DFT results

| crystal | system | method | remark | O-C bond distance [Å] |
|---|---|---|---|---|
| hydroxylated α-Al2O3(0001) (15.3 bridging OH/nm²) | O atom (in C4FeO4; bonded to C; 3.8 Å above the adsorbate-free surface's top heavy atom; one of 2 alike) of the adsorbed product of the step Fe(CO)5 → Fe(CO)4* + CO, coverage 0.73 per nm² | r2SCAN+rVV10 | the product may have lower forms | 1.15 |